Calculated properties

Within GGA-PBEsol, α-tricadmium tellurate (+2% (001) biaxial strain) is found to have a volume of 12.8 Å³/atom.